Simulation summary

MoP (P-6m2), Zn migration by the vacancy mechanism, on P's site, paired with a vacancy of P
functional: RPBE on r2SCAN geometries
remark: not checked against measurements
solute–vacancy binding enthalpy at 0 K (positive when the pair is bound): 0.00 eV